Calculated properties

We ran CCSD(T)//ωB97X-D3(BJ) on gaseous MoSF (name: fluorosulfidomolybdenum) (remark: not checked against measurements) and found that its E(neutral) − E(anion) with both at the neutral equilibrium geometry is 1.51 eV.

When gaseous GeHI3 (name: triiodogermane) is calculated with CCSD(T)//ωB97X-D3(BJ) (remark: not checked against measurements; probably a little low, as the bonds to iodine come out too short), the E(neutral) − E(anion) with both at the neutral equilibrium geometry is 1.01 eV and the vertical detachment energy of the anion is 2.74 eV.

We ran r2SCAN-D4//ωB97X-D3(BJ) on gaseous OsI4 (name: osmium tetraiodide) (remark: not checked against measurements; probably a little low, as the bonds to iodine come out too short) and found that its E(neutral) − E(anion) with both at the neutral equilibrium geometry is 2.51 eV and its vertical detachment energy of the anion is 3.61 eV.

When gaseous CFBr2I (name: dibromofluoroiodomethane) is calculated with r2SCAN-D4//ωB97X-D3(BJ) (remark: not checked against measurements), the E(neutral) − E(anion) with both at the neutral equilibrium geometry is 1.01 eV, the adiabatic electron affinity (AEA) is 2.02 eV and the vertical detachment energy of the anion is 2.77 eV.